Simulation summary

Compound & System & Theory & Remark & I-H distance in the transition state (breaking bond) [Å] & Magnitude of the transition state's imaginary frequency (rigid slab) [cm-1] & Net Bader charge on the adsorbate in the transition state [e] & Zero-point correction to the forward barrier [eV] \\
\hline
HI(ads) → H(ads) + I(ads) over Rh(111) at 3.0 nm⁻² CH$_{2}$CHCH$_{2}$ precoverage & 1.01 nm² cell & rev-vdW-DF2 & the saddle is mainly another motion than the bond's breaking & 1.99 & 93 & -0.28 & -0.03 \\